Simulation summary

Compound; Space group; System; Method; Bulk modulus B [GPa]
BaSrMg4Cu2In2; P4mm; 1 + 1 superlattice; MACE-MPA-0 (machine-learned potential); 33
HfZrCu2SnSiP2; Pmm2, No. 25; (1+1) SL; PET-MAD-S 1.6 (machine-learned potential); 128
Y2Ir3Ga; R-3m, No. 166; -; r2SCAN; 175
TiRhCu2Ni2; Imm2; 1 + 1 superlattice; r2SCAN; 205
Ca2Sn2AsP; P4mm, No. 99; -; r2SCAN; 49
Cs4Cd4P2BiSb; P4mm, No. 99; (1+1) SL; PET-OMat-S (machine-learned potential); 14
Rh2Cu3Ni3; Pmmn, No. 59; (2+2) SL; PET-OMat-S (machine-learned potential); 180
CuAl2Ru2; P2/c; 2 + 2 superlattice; PET-OMAD-S (machine-learned potential); 180